DFT results

compound; symmetry; functional; carbon 2p occupation number per atom; C 2p-band center vs. VBM (occupied states) [eV]; hydrogen 1s occupation number per atom; H 1s-band center vs. VBM (occupied states) [eV]; oxygen 2p occupation number per atom; O 2p-band center vs. VBM (occupied states) [eV]
C₁₈H₁₆ClN₃O₂; P1̄; r2SCAN+rVV10; 2.8; -5.14; 0.7; -5.77; 4.5; -4.22